Calculated properties

* VCoGe (Pnma, no. 62), -1.6% biaxial strain parallel to (001): DFT-PBEsol (remark: doubtful: the average over energy may be far from the value at the Fermi level itself, and can even change the other way) density of states within about 0.4 eV of the Fermi level 0.908 states/eV per atom
* La2IrIn8 (P4/mmm, no. 123), uniaxial strain ε = +2% along [110]: r2SCAN+rVV10 density of states within about 0.4 eV of the Fermi level 0.386 states/eV per atom